{"compound": "hydroxylated m-HfO₂(1̄11) with 2.3 terminal OH, 2.3 bridging OH and 2.3 H₂O per nm²", "system": "surface O atom (bonded to 2 H and Hf; donating an H bond to Cl; 0.2 Å above the adsorbate-free surface's top heavy atom; one of 2 alike) beside reacted SiCl4 (split into Cl3Si (on Hf and O) and Cl (with no bond to the surface)), adsorbed at an areal density of 0.76/nm²", "method": "PBEsol ΔSCF on r2SCAN+rVV10 geometries", "remark": "its lab check passed, but had no case like this; other products may be lower", "O 1s core ionization energy (relative to the vacuum level of the surface with no adsorbate, calibrated using one experimental peak) [eV]": 537.82, "O 1s binding energy shift relative to the substrate peak [eV]": 2.94}
{"compound": "SiO₂(101) (α-cristobalite, single SiOH: 4.9 nm⁻²)", "system": "surface O atom (bonded to Si, and to Mn of the adsorbate; accepting an H bond from O; 0.4 Å below the adsorbate-free surface's top heavy atom) beside the adsorbed product of the step O-H* + Mn(EtCp)2 → O-Mn(EtCp)* + EtCpH, adsorbed at an areal density of 0.61/nm²", "method": "HSE06 ΔSCF on r2SCAN+rVV10 geometries", "remark": "its lab check passed, but had no case like this; the product may have lower forms", "O 1s core ionization energy (relative to the vacuum level of the surface with no adsorbate, calibrated using one experimental peak) [eV]": 536.14, "O 1s binding energy shift relative to the substrate peak [eV]": -1.81}